[LDA] Y2ScCu3 [P4/mmm]: DOS within ~0.4 eV of EF = 0.807 states/eV per atom
[r2SCAN] hexagonal perovskite BaNiO3, Pd_Ni center, 1 in 6: ΔE_sub = 1.49 eV
[HSE12s] CoPS [Pca21]: calculated direct band gap = 2.734 eV
[HSE03] Hf2Ni4ZnAl (11-20) surface [P-3m1], 10.1 Å film (remark: doubtful: it includes the strain energy of another functional's geometry): surface energy γ = 2.04 J/m²
[HISS] Pt4Cu3Al3 [P1], neutral V_Cu center (next to 2 Al, 4 Cu and 5 Pt), 30-atom cell: DOS within ~0.4 eV of EF = 0.296 states/eV per atom
[HISS+SOC] Bi2O2Se (100) surface [C2/c], 16.5 Å film: E_vac − E_VBM = 5.18 eV; vs experimental value: Bi2O2Se (I4/mmm): ionisation energy = 5.1 eV (n-type, valence band level)
[HSE06] MoPt2Si3 [Pmc21], neutral Mo_i center, 24-atom cell: DOS within ~0.4 eV of EF = 0.200 states/eV per atom
[PBEsol] RuCo2Ni2Al5 [P4mm]: incompressibility = 186 GPa
[r2SCAN] beta-MoSi2: lattice constant a = 4.587 Å, c lattice constant = 6.579 Å, density = 6.320 g/cm3, nearest-neighbor distance averaged over all atoms = 2.556 Å, mean bond length at the Si site for 10-fold coordination = 2.613 Å; vs experimental value: a = 4.613 Å (C40), density = 6.29 g/cm³ (C40, hexagonal, X-ray)
[HSE06] Rh8Pt, (110)-oriented film, about 11 Å thick ({100} on the underlying cubic axes), with Co for the outermost Rh: calculated band-gap energy = 0.00 eV
[r2SCAN] CuIn3 (110) surface [P21/m], 10.6 Å film (remark: doubtful): DOS within ~0.2 eV of EF = 0.362 states/eV per atom
[HSE06] La2S3 (010) surface [C2/m], 18.9 Å film: conduction band minimum below the vacuum level = 2.51 eV
[HSE06] TaMoS3Te [P2/m]: DOS within ~0.4 eV of EF = 0.336 states/eV per atom
[HSE06] Ba2SnTe3 (11-20) surface [P-3m1], 4.8 Å film: surface energy γ = 0.28 J/m²
[HISS] Sc5NO5 [C2/m]: calculated band-gap energy = 0.00 eV
[PBEsol] FrZnI3 (010) surface [Cmc21], 22.1 Å film: E_vac − E_VBM = 5.88 eV
[PBEsol] Al5AsTe3Se [Imm2]: mean bond length at the Te site for 6-fold coordination = 2.862 Å
[MACE-MPA-0 (machine-learned potential)] Hf2In [P21/m]: G_Hill = 50.35 GPa, VRH Young's modulus = 131.2 GPa, Poisson's ratio from the Hill-averaged bulk and shear moduli = 0.303, vL (polycrystal) = 3.860 km s⁻¹, aggregate shear-wave velocity VS = 2.051 km s⁻¹, ΘD (elastic) = 244.2 K
[HISS] ZrNbCu2Si4 [P4mm]: DOS within ~0.4 eV of EF = 0.152 states/eV per atom
[BEEF-vdW] Fe7Ir (100) surface [I4/mmm], 10.1 Å film: work function φ = 4.93 eV
[PBEsol] ZrV2O7 [Pa-3], H substituting for O (next to 1 V), 1 in 28 (remark: doubtful: the moment doesn't fit the electron count, so bands are partly filled on this k-mesh): total spin magnetic moment of the cell = 0.850 Bohr magnetons, largest on-site spin moment = 0.333 Bohr magnetons
[HISS] ordered Hg0.5Zn0.5S (010) surface [Pna21], 15.9 Å film: calculated band-gap energy = 2.57 eV
[r2SCAN] ordered Ga0.5Al0.5P (001) surface [P21/m], 19.3 Å film: E_vac − E_VBM = 4.96 eV
[PBEsol] ordered Si0.5Ge0.25Sn0.25 (010) surface [Fmm2], 4.8 Å film, hydrogen-capped: E_vac − E_VBM = 4.80 eV
[OFR2] TaSn2 (11-20) surface [P6222], 11.6 Å film (remark: doubtful: it includes the strain energy of another functional's geometry): surface energy γ = 1.25 J/m²
[HSE06] IrPdCuGa (110) surface [F-43m], 8.4 Å film: DOS within ~0.2 eV of EF = 0.320 states/eV per atom
[PBEsol] Sc2Cr2CSi2 (010) surface [C2/m], 8.6 Å film: nearest-neighbor distance averaged over all atoms = 2.108 Å, slab thickness d between the centres of the outermost atoms = 7.260 Å, shortest interatomic distance = 1.818 Å
[SevenNet-l3i5 (machine-learned potential)] WMoRh2Co4 [Amm2], neutral Rh-on-W antisite, 32-atom cell, from the pure elements: E_f = 0.68 eV
[r2SCAN] BeHg2Te3 (100) surface [Cmc21], 6.5 Å film: E_vac − E_VBM = 5.40 eV
[r2SCAN+rVV10] Ba4OBr6 [P63mc], Y substituting for Ba (10-fold site), 1 in 16: total spin magnetic moment of the cell = 1 Bohr magnetons, largest on-site spin moment = 0.131 Bohr magnetons
[r2SCAN] ikunolite (Bi4S3): DOS within ~0.4 eV of EF = 0.171 states/eV per atom
[PBEsol] Ag2Au2GeSb3 [P4/mmm]: ΔHf = 0.11 eV/atom